{"compound": "Ti2MoZn3", "space_group": "P4/mmm", "method": "PBEsol+DMFT", "largest lasting magnetic moment of any d shell in the paramagnetic regime [Bohr magnetons]": 0.434, "max. d-shell μ_inst [Bohr magnetons]": 1.748, "quasiparticle mass renormalisation": 1.440}
{"compound": "TiGa2Al", "space_group": "I4/mmm", "method": "PBEsol+DMFT", "largest lasting magnetic moment of any d shell in the paramagnetic regime [Bohr magnetons]": 0.137, "max. d-shell μ_inst [Bohr magnetons]": 1.660, "quasiparticle mass renormalisation": 1.146}
{"compound": "MnIrGa", "space_group": "I4mm", "system": "same cell size and shape as MnCoGa", "method": "PBEsol+DMFT", "largest lasting magnetic moment of any d shell in the paramagnetic regime [Bohr magnetons]": 2.509, "max. d-shell μ_inst [Bohr magnetons]": 2.962}
{"compound": "Hf2TaNbGe2", "space_group": "P-4m2", "method": "PBEsol+DMFT", "largest lasting magnetic moment of any d shell in the paramagnetic regime [Bohr magnetons]": 0.057, "max. d-shell μ_inst [Bohr magnetons]": 1.693, "quasiparticle mass renormalisation": 1.025}
{"compound": "MoCuAl2", "space_group": "P4/mmm", "method": "PBEsol+DMFT", "largest lasting magnetic moment of any d shell in the paramagnetic regime [Bohr magnetons]": 0.350, "max. d-shell μ_inst [Bohr magnetons]": 1.719, "quasiparticle mass renormalisation": 1.334}
{"compound": "Sr2Li2CoO2S2", "space_group": "I4/mmm", "system": "ε_[001] = +1.5%, uniaxial", "method": "PBEsol+DMFT", "largest lasting magnetic moment of any d shell in the paramagnetic regime [Bohr magnetons]": 2.797, "max. d-shell μ_inst [Bohr magnetons]": 2.845}
{"compound": "Co4Al3Sn", "space_group": "P4/mmm", "method": "PBEsol+DMFT", "largest lasting magnetic moment of any d shell in the paramagnetic regime [Bohr magnetons]": 0.230, "max. d-shell μ_inst [Bohr magnetons]": 1.334, "quasiparticle mass renormalisation": 1.449}
{"compound": "SiNbC2", "space_group": "I4_1/amd", "method": "PBEsol+DMFT", "largest lasting magnetic moment of any d shell in the paramagnetic regime [Bohr magnetons]": 0.071, "max. d-shell μ_inst [Bohr magnetons]": 1.650, "quasiparticle mass renormalisation": 1.060}